DFT results

Crystal	Symmetry	Case	Theory	Remark	Trapping energy E_trap [eV]
Hf2ZrPt4Sb4	No. 121	small electron polaron	r2SCAN meta-GGA	no self-trapped carrier was found	0.00
MgZn3Se4	No. 121	hole self-trapping	r2SCAN meta-GGA	no self-trapped carrier was found	0.00